Task: estimate the rev-vdW-DF2 result for the band of the Si-O stretch of OH bonded to Si (mixed with the motion of the slab's own bonds; one mode per cell) at the reacting site after the step O-H* + Hf(OMe)4 → O-Hf(OMe)3* + MeOH on hydroxylated (101) face of α-cristobalite SiO<sub>2</sub> with 4.9 OH nm⁻² present as single silanols (computational cell 1.6 nm² in area) (remark: the product may have lower forms).
Answer: average bond length for the stretching mode 1.629 Å

Task: estimate the GGA-PBEsol result for the band of the symmetric Si-C stretch of CH3 bonded to Si (one mode per cell) at the reacting site after the step Si-H* + SiMe3(NMe2) → Si-SiMe3* + HNMe2 on (110) face of silicon with one hydrogen atom chemisorbed on each outermost atom (computational cell 1.3 nm² in area) (remark: the product may have lower forms).
Answer: average bond length for the stretching mode 1.879 Å